Formula & Symmetry & System & Method & Remark & E_f [eV] \\
\hline
Ba4 Pd1 Zn3 & No. 25 & neutral zinc vacancy (site 2 of 3), pure-element reservoirs, 32-atom supercell & WC & doubtful: it includes the strain energy of another functional's geometry & 0.89 \\
ScZrRu2 & Fm-3m & neutral Ru-on-Sc antisite, 32-atom cell, from the pure elements & PBEsol & - & 2.29 \\
In1 Ni4 Y1 & No. 216 & neutral nickel vacancy, pure-element reservoirs, 24-atom supercell & PET-OMat-S (machine-learned potential) & - & 1.46 \\
Ag1 Al4 Co1 Ni2 & No. 123 & neutral silver vacancy, pure-element reservoirs, 32-atom supercell & LDA & doubtful: it includes the strain energy of another functional's geometry & 0.52 \\
V2Ru5Ir & Amm2 & neutral Ru-on-V antisite (site 2 of 2), 32-atom cell, from the pure elements & r2SCAN+SOC & - & 0.43 \\
Eu1 Pt1 Si1 & No. 198 & neutral platinum vacancy, pure-element reservoirs, 24-atom supercell & PBEsol & - & 2.75 \\
Al5 As2 Ga1 P4 & No. 156 & neutral phosphorus vacancy (site 4 of 4), pure-element reservoirs, 36-atom supercell & BEEF-vdW & doubtful: it includes the strain energy of another functional's geometry & 4.13 \\
Ge4 S4 Se1 Sn1 & No. 8 & neutral germanium vacancy (site 1 of 4), pure-element reservoirs, 30-atom supercell & revTPSS & doubtful: it includes the strain energy of another functional's geometry & 0.20 \\
Al2 As1 In2 N3 & No. 6 & neutral aluminum vacancy (site 3 of 4), pure-element reservoirs, 32-atom supercell & r2SCAN & - & 5.76 \\
Si2 Ti3 & No. 127 & neutral nitrogen interstitial defect, Ti-rich limit, 30-atom supercell & PBEsol & - & -2.58 \\
MgNbPd6 & P4/mmm & neutral Mg vacancy, 32-atom cell, from the pure elements & HSE06 & doubtful: it includes the strain energy of another functional's geometry & 3.75 \\
Nb3Se2 & - & neutral Se vacancy in a sheet, 45-atom cell, Nb-rich & SevenNet-l3i5 (machine-learned potential) & - & 1.31 \\
NbW2MoS8 & Pmm2 & neutral W vacancy (site 1 of 2), 24-atom cell, from the pure elements & MS-B86bl & doubtful: it includes the strain energy of another functional's geometry & 6.34 \\
La5Ag2In & I4/mcm & neutral In vacancy, 32-atom cell, from the pure elements & PET-OMAD-S (machine-learned potential) & doubtful: it relaxed to a cell whose proportions differ from the given one's by over 8% & 1.69 \\
Ag1 Au4 Nb1 & No. 123 & neutral gold vacancy (next to 8 Au and 4 Nb), pure-element reservoirs, 24-atom supercell & HSE06 & doubtful: it includes the strain energy of another functional's geometry & 1.73 \\
HfZr2N3 & P-6m2 & neutral Zr-on-Hf antisite, 48-atom cell, from the pure elements & PET-OMAD-S (machine-learned potential) & - & -0.05 \\
C4 Cr1 Ta1 Zr2 & No. 65 & neutral carbon vacancy (next to 1 Cr, 1 Ta and 4 Zr), pure-element reservoirs, 32-atom supercell & r2SCAN & - & 0.94 \\
Cs4KCuO2Se & P4/mmm & neutral Cu-on-Se antisite, 36-atom cell, from the pure elements & r2SCAN+D3(BJ) & - & 5.40 \\
RhPt2Bi4 & C2/m & neutral Rh-on-Bi antisite (5-fold site), 28-atom cell, from the pure elements & r2SCAN & - & 2.17 \\
Ca1 Ga1 Pt1 & No. 187 & neutral calcium vacancy, pure-element reservoirs, 36-atom supercell & r2SCAN-L & doubtful: it includes the strain energy of another functional's geometry & 2.97 \\
La4 Pt1 & No. 87 & neutral lanthanum vacancy, Pt-rich limit, 25-atom supercell & r2SCAN & - & 0.30 \\
Ga3 In1 Se4 & - & neutral gallium vacancy (site 1 of 3) in a sheet, pure-element reservoirs, 32-atom supercell & PBEsol & - & 1.88 \\
LaPd6In & P4/mmm & neutral Pd vacancy (next to 2 In, 2 La and 8 Pd), 32-atom cell, from the pure elements & LDA & doubtful: it includes the strain energy of another functional's geometry & 1.45 \\
KSbO3-type potassium bismuthate & - & neutral oxygen vacancy (2-fold site), pure-element reservoirs, 60-atom supercell & SCAN+rVV10 & doubtful: it includes the strain energy of another functional's geometry & 1.95 \\